orthorhombic ordered W0.5Mo0.5Te2 [Cmm2]; rVV10; m_h* (harmonic average over directions): 1.568 m0
BiSbSSe2 [Cm]; GLLB-SC; m_h* (harmonic average over directions): 0.350 m0
monoclinic Sc3BiSe6 [P21/m]; DFT-r2SCAN; m_h* (harmonic average over directions): 0.642 m0
monoclinic Pb3S2Se [P21/m]; r2SCAN+rVV10; m_h* (harmonic average over directions): 0.144 m0
monoclinic Ba4AuPSeS [Pm]; DFT-r2SCAN; m_h* (harmonic average over directions): 0.716 m0
monoclinic K2SrZn2Se3S [Cm]; DFT-r2SCAN; m_h* (harmonic average over directions): 0.790 m0
YInSe3 [R3c]; DFT-r2SCAN; m_h* (harmonic average over directions): 0.718 m0
monoclinic Y3BiMo4N12 [C2]; DFT-PBEsol; m_h* (harmonic average over directions): 1.907 m0; median optical transition energy: 4.317 eV; E_mix (ref. YMoN3 and BiMoN3, both C2/c): 9.741 meV per atom
monoclinic TaNbS5 [C2]; DFT-PBEsol (remark: doubtful: the gap is so narrow that the bands may be inverted); m_h* (harmonic average over directions): 0.624 m0
HgZn2Se3 [Cc]; DFT-r2SCAN; m_h* (harmonic average over directions): 0.202 m0
monoclinic Sr5SnSe6 [C2/m]; DFT-r2SCAN (remark: doubtful); m_h* (harmonic average over directions): 2.014 m0
monoclinic MgTaVO6 [Cm]; DFT-r2SCAN (remark: doubtful: two programs disagree under PBEsol); m_h* (harmonic average over directions): 2.100 m0
monoclinic MgZnSiO4 [P2/m]; mBEEF (remark: doubtful); m_h* (harmonic average over directions): 2.587 m0
orthorhombic ordered Mg0.4Cd0.6S0.8Se0.2 [Imm2]; HSE03 (remark: doubtful); m_h* (harmonic average over directions): 0.542 m0
BaSr3Mg2Si4O14 [Cm]; mBJ (remark: doubtful); m_h* (harmonic average over directions): 4.359 m0
monoclinic Ge2ZrF8 [C2/m]; rVV10; m_h* (harmonic average over directions): 1.370 m0
CsRb3Au4 [R-3m]; DFT-r2SCAN; m_h* (harmonic average over directions): 0.192 m0
monoclinic ordered Ga0.4Al0.6P0.2Sb0.3As0.5 [C2]; DFT-PBEsol (remark: doubtful: it relaxed to a cell whose proportions differ from the given one's by over 8%); m_h* (harmonic average over directions): 0.179 m0; E_mix (ref. Ga2Al3PAs4 and Ga2Al3PSb4, both Imm2): 15.23 meV per atom
monoclinic TlNbOBr4 [C2]; rVV10; m_h* (harmonic average over directions): 0.575 m0
orthorhombic SrAg2GeS4 [Pmn21]; DFT-PBEsol; m_h* (harmonic average over directions): 0.907 m0
monoclinic Sn2PtS6 [C2/m]; rev-vdW-DF2; m_h* (harmonic average over directions): 0.536 m0
monoclinic Na5AgAs2S8 [Pm]; DFT-r2SCAN (remark: doubtful); m_h* (harmonic average over directions): 2.988 m0
tetragonal NaTaN2 [I-42d]; DFT-r2SCAN (remark: doubtful); m_h* (harmonic average over directions): 1.353 m0
orthorhombic CsRb3OBr2 [Immm]; vdW-DF3-opt1 (remark: doubtful: the gap is so narrow that the bands may be inverted); m_h* (harmonic average over directions): 0.868 m0